DFT results

Formula  Space group  System  Method  Result
CuGaSnSe₄  #82  -  r²SCAN+rVV10  net magnetic moment 0.00 μB/atom
RuO₂(110) surface  #136  -  PBE  surface energy 1.10 J/m2
TaNiGe  Pnma  -  r²SCAN  formation energy -0.45 eV/atom
Ag₃Bi₅I₁₂  #146  without spin polarization  r²SCAN  volume 42.0 Å³/atom